crystal & system & theory & remark & shortest Ta-Ta distance within the cluster [Å] & shortest distance to a surface N atom [Å] & net Bader charge on the cluster [e] & net Hirshfeld spin moment on the cluster [μB] & adhesion energy against the free cluster frozen in this shape (positive if bound) [eV] \\
\hline
supported Ta_2 cluster on bare β-phase Si$_3$N$_4$(0001) & energetically best mounded or standing shape & r2SCAN+rVV10 & an atom lies within the surface; the surface is metastable, as it has a lower form & 2.37 & 2.34 & 2.95 & 1.3 & 11.07 \\